Formula  Case  Theory  Remark  Lower limit of log10 r_uptake(Cu(111)) − log10 r_uptake(SiO2) at 150 °C  log10(uptake rate on Cu(111) / uptake rate on SiO2) at 150 °C, upper limit
clean Cu(111) surface versus an a-SiO2 surface with 4.1 OH groups per nm²  initial uptake of Hf(NO3)4 after the inhibitor butanethiol (100 Pa; a full layer wherever it stays), precursor at 10 Pa  transition-state theory on r2SCAN+rVV10 (no better than guessing on published processes)  this method missed its lab check on sticking probabilities; first steps on ideal surfaces, not a film's selectivity; one patch of a glass that a learned potential made; the limits are for a further step that takes 1 s or no time; the slab has a lower form; this approach missed its lab check on selectivity; uptake on Cu(111) may be too high  -31.1  -29.4